| Compound | Space group | Case | Method | Remark | Result |
|---|---|---|---|---|---|
| bare Ta(110) slab | - | surface Ta atom (bonded to 10 Ta, and to Si of the adsorbate; level with the adsorbate-free surface's top heavy atom) beside the adsorbed product of the step SiH2Cl2 → SiH2Cl* + Cl*, 0.81 nm⁻² coverage | RPBE ΔSCF on r²SCAN+rVV10 geometries | its lab check passed, but had no case like this; the product may have lower forms | E_B(Ta 4f7/2) (E_F = 0, calibrated to one experimental line) 21.84 eV; tantalum 4f7/2 core-electron binding energy shift (ΔCEBE) from the same level in the substrate 0.27 eV |
| hydroxylated α-Al2O3(0001) (15.3 bridging OH/nm²) | - | C atom (in C4H10AlO2; bonded to 3 H and O) of the adsorbed product of the step O-AlMe(OiPr)* + H2O2 → O-Al(OMe)(OiPr)* + H2O (earlier: AlMe2(OiPr) monomer binds at O-H and loses Me as CH4), 0.73 nm⁻² coverage | r²SCAN+rVV10 | the product may have lower forms | C–H bond length 1.10 Å; C–O bond length 1.39 Å; z coordinate relative to the highest non-hydrogen atom of the slab without adsorbate 2.8 Å |
| SiF adsorbed on Rh(100) | - | lateral cell area: 1.16 nm² | r²SCAN+rVV10//rev-vdW-DF2 | lies above a mixture of thinner and denser layers in rev-vdW-DF2 | adsorbate formation energy, averaged over all adsorbates at 2.6/nm², with respect to HF(g), SiH4(g) and H2(g) -4.17 eV |
| the gas-phase dissociative ionization e⁻ + YCl2(OtBu) → YCl(OtBu) + Cl⁺ + 2 e⁻ | - | - | ωB97M-V//ωB97X-D3(BJ) | not checked against measurements | thermochemical onset at 0 K 18.35 eV |
| hexagonal molybdenum monocarbide (MoC) | No. 187 | Zn hopping between interstitial positions | r²SCAN | not checked against measurements | E_m in the (001) plane 2.20 eV; upper bound on the barrier to 3D long-range migration, E_m 4.86 eV; highest saddle-point energy along the Zn diffusion path relative to bulk Zn 8.77 eV |
| sphalerite-structure AlN:(Li,P) with 4.17 at.% Li and 4.17 at.% P relative to all cations | - | 0 GPa, Al44Li2P2N48 quasirandom supercell, single configuration | r²SCAN | not checked against measurements | ΔE vs. wurtzite (B4) 77.1 meV per formula unit |
| bare tetragonal SrTiO3(001), TiO2-ended | - | recoil ejection of O from the surface, kick along the outward normal to the O atom, which has 2 O-Sr and 2 O-Ti bonds to the surface and is outermost, 1.21 nm² cell at 0 K | r²SCAN molecular dynamics | not checked against measurements; from the kinematics of one elastic head-on hit from behind, so not a sputtering threshold | binary-collision lower limit on the He ion energy needed for the threshold recoil 15.6 eV; binary-collision lower limit on the Ne ion energy needed for the threshold recoil 10.1 eV; binary-collision lower limit on the Ar ion energy needed for the threshold recoil 12.2 eV; binary-collision lower limit on the Kr ion energy needed for the threshold recoil 18.5 eV; binary-collision lower limit on the Xe ion energy needed for the threshold recoil 25.7 eV; electron beam energy at the knock-on threshold 68.1 keV |
| gas-phase dissociation Cr(CO)4(NMe3) → Cr(CO)4 + NMe3 | - | - | r²SCAN-D4//ωB97X-D3(BJ) | not checked against measurements | bond strength (BDE, 0 K) 1.58 eV |
| N at a subsurface interstitial site of W(100) | - | N coverage of 1.2 atoms/nm², most favorable site at most 2.15 Å beneath the surface | rev-vdW-DF2 | - | signed vertical distance of N above the clean slab's top atoms -2.80 Å; nearest-neighbor N–W distance 1.99 Å; N Bader charge -1.51 e |
| am-In2O3 | - | In atom (bonded to 6 O; 3.08 Å from the defect) at an O vacancy with one H 2.8 Å away (charge -1; as H on metal; the missing O was bonded to 4 In; the metals nearest to the vacant site are In at 1.8 Å, In at 2.1 Å, In at 2.1 Å, In at 2.6 Å and In at 3.7 Å) | r²SCAN | not checked against measurements; a learned potential made the glass; it may ionize in a larger cell; metals trap two of the electrons, and in HSE06 such forms are almost never as stable as charge +1; without the cell's charged background, about 0.2 eV higher per unit of positive charge; with the core hole its sign may differ | initial-state In 1s core-level binding energy shift relative to the In average in the defect-free film 0.01 eV; In 1s binding energy shift in the initial-state approximation, relative to the same atom without the defect 0.12 eV |
| fluorinated (111) surface of cubic bixbyite Y2O3 with 3.1 bridging F atoms per nm² | - | surface Y atom (bonded to 5 O, and to Cl of the adsorbate; 1.5 Å below the adsorbate-free surface's top heavy atom) beside reacted SiMe3Cl (split into C3H9Si (on O) and Cl (on Y)), 0.52 nm⁻² coverage | HSE06 ΔSCF on r²SCAN+rVV10 geometries | its lab check passed, but had no case like this; other products may be lower; less sure for a transition metal in a compound | yttrium 3d5/2 core-electron binding energy shift (ΔCEBE) from the same level in the substrate 0.19 eV |
| reaction Ru(chd)(CO)* → Ru(chd)* + CO* on Ru(10-11) | - | chd: 1,3-cyclohexadiene | rev-vdW-DF2 | the barrier may be far too high, as the path may not begin at the reactant's lowest pose | magnitude of the imaginary frequency at the transition state in the rigid-slab approximation 48 cm^-1; Q_ads^TS (Bader, net) -0.52 e; ZPVE correction to the forward barrier height 0.01 eV |
| amorphous Ga-Zn-O with Ga:Zn = 1:2 | - | Zn atom (bonded to 4 O; to 3 O without the defect; 3.68 Å from the defect) at interstitial H (charge -1; as H on metal; nearest metals Ga at 1.7 Å, Zn at 1.7 Å, Ga at 2.6 Å, Zn at 2.9 Å and Zn at 3.3 Å) | HSE06 on r²SCAN geometries | such values missed their lab check; a learned potential made the glass; usually not the lowest form at this charge | ⁶⁷Zn C_Q 14.4 MHz |
| hexagonal palladium silicide (Pd2Si) | No. 189 | Au hopping between interstitial positions | r²SCAN | - | QTAIM (Bader) net atomic charge of Au at the saddle point -0.46 e; μ(Au) at the transition state 0 Bohr magnetons; defect relaxation volume in the saddle-point configuration 35.6 Å3; nearest gold-silicon distance at the transition state 2.43 Å; nearest gold-palladium distance at the transition state 2.57 Å |
| cubic copper (Cu) | No. 225 | sheared along [1-10] on (111), cell otherwise free to relax | RPBE | the same calculation in r2SCAN missed its lab check | τ_ideal (true shear stress, first peak) 2.37 GPa |
| oxidative addition reaction IrCl3 + N2H4 → Ir(NH2)2Cl3 in the gas phase | - | - | ωB97X-D3(BJ) | - | Ir partial charge in the first reactant (Hirshfeld scheme) 0.28 e; bond length r(N–N) for the reacting bond of reactant 2 1.42 Å; second-reactant N–N Mayer bond order for the bond that reacts 1.08; reaction-site N charge in the second reactant from Hirshfeld population analysis -0.23 e |
| bare (0001) face of beta-Si3N4 | - | surface N atom (bonded to 2 Si, and to Ru of the adsorbate; 0.2 Å below the adsorbate-free surface's top heavy atom) beside intact adsorbed Ru(EtCp)2, 0.67 nm⁻² coverage | r²SCAN on r²SCAN+rVV10 geometries | the surface is metastable, as it has a lower form; partly dissociated, with a bond stretched by over 18% | ground-state Bader charge of N -2.06 e; Bader charge on N in the core-hole state, including the charge of the hole -1.62 e |
| SiO2 | P42/mnm | rutile-type structure, in tension along [001], other stresses relaxed | r²SCAN | past the first instability in r2SCAN | true stress at 17.5% tensile strain 62.0 GPa; true stress at 20% tensile strain 64.5 GPa; true stress at 22.5% tensile strain 65.9 GPa; true stress at 25% tensile strain 66.7 GPa; true stress at 27.5% tensile strain 66.3 GPa; true stress at 30% tensile strain 65.4 GPa |
| diamond cubic Si | Fd-3m | Au on Si's site next to Te on Si's site, in its lowest form at each charge | DD-r²SCAN | the spin is unsure | (+1/0) thermodynamic transition level above the valence band edge 0.44 eV; dε(+1/0)/dP, referenced to the VBM 2 meV/GPa; pressure coefficient of the depth of the (+1/0) charge transition level below the conduction band edge -19 meV/GPa |
| zinc blende Si0.5Ge0.5 | - | Ni_Si center, an ordered alloy, charge -2, spin 1, about C3v symmetry, nucleus: Ge with 1 Ni at 2.33 Å and 3 Si at 2.39 to 2.41 Å, 2.33 Å from the atom with the most spin, mean of 3 alike | PBEsol on HSE06 geometries | not a gapped ground state in this method; the isotropic part lacks core polarization | ⁷³Ge Fermi contact hyperfine interaction -32.8 MHz; ⁷³Ge axial hyperfine parameter b (defined by A∥ = a + 2b) -3.03 MHz |
| the reaction 5 TiF4(g) + 13 SiH3N(CH3)2(g) → Ti5Si3(s) + 13 CH3NCH2(g) + 10 SiF2(g) + 26 H2(g) | - | - | optB88-vdW//rev-vdW-DF2 | this method missed its lab check, putting depositions too far uphill | ΔE_rxn (electronic) 30.82 eV; free energy of reaction, ΔG_r, at 200 °C and a partial pressure of 1 bar for each gas 8.16 eV; free energy of reaction, ΔG_r, at 300 °C and a partial pressure of 1 bar for each gas 4.16 eV; free energy of reaction, ΔG_r, at 400 °C and a partial pressure of 1 bar for each gas 0.12 eV |
| the aqueous cleavage of the Si-N bond of Si(NH2)2(OH)-NHSiH3 (a cluster model of silicon nitride) by H3PO4 with H3O⁺ | - | 3 further explicit waters, etchant at 1 mol/L, its parts already together, associative path | LC-ωPBE-D3(BJ)/SMD//B3LYP-D4 | this method missed its lab check | ΔG_RC relative to isolated reactants (T = 25 °C) -31.0 kJ mol⁻¹; Gibbs free energy of the first transition state (Si-O bond formation) relative to the separated reactants at 25 °C -25.6 kJ mol⁻¹; relative free energy of the second transition structure (H transfer) at 25 °C, with the sum of the isolated reactants set to zero -49.9 kJ mol⁻¹; relative free energy at 25 °C of the adduct formed as the second intermediate, with the sum of the isolated reactants set to zero -69.8 kJ mol⁻¹; G_rel of the 3rd TS (H transfer, T = 25 °C, zero at separated reactants) -56.3 kJ mol⁻¹ |
| GaN (P63mc) with Bi on 6.25% of the N sites (2.7×10²¹ cm⁻³) | - | periodic array of neutral dopants, at the undoped r2SCAN lattice, no spin-orbit coupling | TASK on r²SCAN geometries | not checked against measurements | ratio of free-carrier concentration in the host bands to dopant concentration 0.00 |
| amorphous multicomponent oxide with In, Ga and Zn cations in a mole ratio of 2:3:1 | - | O atom (bonded to 2 In and 2 Ga; 3.84 Å from the defect) at interstitial H (charge -1; as a hydroxyl; nearest metals In at 2.6 Å, Ga at 2.8 Å, In at 2.9 Å, Ga at 3.0 Å and In at 3.1 Å) | HSE06 on r²SCAN geometries | such values missed their lab check; a learned potential made the glass; metals trap two of the electrons, and in HSE06 such forms are almost never as stable as charge +1; includes a lasting rearrangement of the glass | electric quadrupole coupling constant C_Q of the O-17 nucleus 3.28 MHz |
| monoclinic HfO2 | P21/c | interstitial Ir, charge +2, spin 1/2, about Ci symmetry, nucleus: Hf with 7 O at 2.04 to 2.25 Å and 1 Ir at 2.58 Å, 2.58 Å from the atom with the most spin, mean of 2 alike | HSE06 | hardly checked against measurements for such a metal; the isotropic part lacks core polarization | smallest-magnitude principal value of the ¹⁷⁷Hf hyperfine tensor -3.04 MHz; principal component of A(¹⁷⁷Hf) with the second-largest magnitude -4.08 MHz; ¹⁷⁷Hf A-tensor eigenvalue of largest magnitude -4.89 MHz |
| diamond(111) surface, 1 ML H (one per top C atom) | - | etch step (*C)3CH + OH(g) → (*C)3C• + H2O(g) (OH• taking H), A = 0.88 nm² per surface cell | ωB97M-V//r²SCAN+rVV10 with a CCSD(T) cluster correction | this method missed its lab check on barriers; no saddle was found; semilocal DFT tends to lower or remove radicals' barriers | overall activation barrier including product desorption (maximum energy increase from any state to a subsequent one) 0.29 eV |
| gas-phase reaction Sc(NH2)2Cl + NH3 → Sc(NH2)3 + HCl | - | - | ωB97X-D3(BJ) | - | 298 K reaction entropy at 1 bar -8.2 J/(mol K); reaction zero-point energy change ΔE_ZPE -12.7 kJ mol⁻¹ |
| interstitial carbon near the 4H-SiC(1-100)/SiO2 interface | - | 0.6 Å into amorphous SiO2 from interface 2, bonded to 1 O + 1 Si at charge +2 and to 3 Si at charge -2 | r²SCAN | one site in one model; one charge is only metastable; includes a wider rearrangement of the stack; its rebonding leaves an atom further out short of a bond; the defect moves or rebonds away from this site; the same calculation in HSE06 missed its lab check | ε(-1/-2) − E_VBM, 4H-SiC 3.08 eV |
| bcc niobium | - | vacancy-mediated Ta diffusion on the Nb sublattice, path: the lowest for long-range travel | r²SCAN | an unconfirmed saddle | migration energy 0.56 eV |
| second transition state in the aqueous cleavage of the B-O bond of B(OH)2-OSi(OH)3 (a cluster model of borosilicate glass) by HF2⁻ | - | 4 further explicit waters, etchant at 1 mol/L, associative path; at this point: B-O breaks and H transfer | B3LYP-D4/C-PCM | - | B–O(leaving group) distance 1.994 Å; magnitude of the imaginary vibrational frequency 201 cm^-1 |
| the reaction SiClI* → SiCl* + I* on Si-terminated Mo5Si3(110) | - | - | harmonic transition-state theory on RPBE//rev-vdW-DF2 | - | log10(k_1/s⁻¹), forward step, T = 200 °C 8.8; log10(k_1/s⁻¹), forward step, T = 300 °C 9.5; log10(k_1/s⁻¹), forward step, T = 400 °C 9.9; log₁₀(k_−1/s⁻¹), reverse step, per site with θ = 1 for each reacting adsorbate, T = 300 °C 4.7 |
| otherwise chlorine-covered germanium (001)-(2×1) surface | - | reaction NH3(g) → NH2* + H* (dissociative adsorption) at the two atoms of one dimer (bare Ge and bare Ge), lateral cell area of 2.56 nm² | r²SCAN+rVV10 | this method missed its lab check on barriers | activation barrier relative to the adsorbed state 1.67 eV; saddle-point energy relative to the separated reactants -0.18 eV; E_a,rev 1.11 eV |